DFT results

Task: estimate the r2SCAN result for trigonal Sn₂AuPd₂ in P3m1.
Answer: ε_2 at 3 eV excluding the intraband (Drude) term 11 and ε_2 at 5 eV excluding the intraband (Drude) term 6.8

Q: What does r2SCAN give for rhombohedral Ga₂Pd₂Mg₂Ba in R3̄m?
A: The ε_2 at 0.5 eV excluding the intraband (Drude) term is 80, the ε_2 at 0.75 eV excluding the intraband (Drude) term is 37, the ε_2 at 1 eV excluding the intraband (Drude) term is 25, the ε_2 at 1.25 eV excluding the intraband (Drude) term is 22, the ε_2 at 1.5 eV excluding the intraband (Drude) term is 10 and the ε_2 at 2 eV excluding the intraband (Drude) term is 7.0.